First-principles data

ωB97M-V//ωB97X-D3(BJ) gives the entrance-channel complex of the gas-phase MoOF4 + c-(OSiH2OSiH2OSiH2OSiH2) → MoO(OSiH2OSiH2OSiH2OSiH2F)F3 reaction (singlet; second reactant: a molecular model of a siloxane ring of four Si; surface modeled: silica) (remark: not checked against measurements) an enthalpy at 298 K with respect to the infinitely separated reactants of -57.3 kJ/mol.
PW6B95-D3(BJ)//ωB97X-D3(BJ) predicts that the reactant adduct of the vapor-phase abstraction step AlH(CH3)2 + NH2 → Al(CH3)2 + NH3 (doublet) (remark: not checked against measurements) has an enthalpy at 298 K with respect to the infinitely separated reactants of -138.3 kJ/mol.
ωB97M-V//ωB97X-D3(BJ) gives the product complex of the gas-phase reaction Ru(C2H5)Cp(CO)2 + Si(NH2)4 → Ru(NH2)Cp(CO)2 + Si(NH2)3(CH2CH3) (singlet; second reactant: a molecular model of an amino group; surface modeled: silicon nitride) (remark: not checked against measurements) an enthalpy at 298 K with respect to the infinitely separated reactants of 64.9 kJ/mol.
PW6B95-D3(BJ)//ωB97X-D3(BJ) predicts that the post-reaction complex of the silylation Hf(CH3O)4 + SiH4 → Hf(CH3O)3(SiH3) + CH3OH in the gas phase (singlet) (remark: not checked against measurements) has an enthalpy at 298 K with respect to the infinitely separated reactants of 103.6 kJ/mol.